[SCAN] Ir3Cr in Pm-3m, +3% uniaxial deformation along [111]: calculated band gap = 0.00 eV
[mBEEF] Ti2ZrTaN4 in Pmm2: calculated band gap = 0.00 eV
[rVV10+SOC] AgBrCl in P21/m: calculated band gap = 0.00 eV
[PBEsol+SOC] rhombohedral nickel trifluoride in R-3c: calculated band gap = 0.00 eV
[DFT (LDA)] Ca4AsSe2Cl in I4/mmm: calculated band gap = 1.33 eV
[DD-r2SCANH] Mg2Al2Se3Te2 in P-3m1: calculated band gap = 3.17 eV
[r2SCAN+D3(BJ)-ATM] La2Ba2O2Se3 in C2/m: calculated band gap = 2.33 eV
[DD-RSH-CAM+SOC] AgLaOSe in P4/nmm, +1% uniaxial deformation along [001]: calculated band gap = 2.46 eV
[DFT-HSE06] aluminum in Fm-3m, +2.25% shear, axes [001] and [110]: calculated band gap = 0.00 eV [experimental value: unstrained Al (Fm-3m): band gap 0 eV (a metal, no gap)]
[HISS] N3Cl in Cmc21, at 4 GPa: calculated band gap = 4.22 eV
[BEEF-vdW] Zn4SSe2Te in I-42m, -3% uniaxial strain along [001]: calculated band gap = 1.13 eV
[DFT-HSE06] AlV in Cm: calculated band gap = 0.00 eV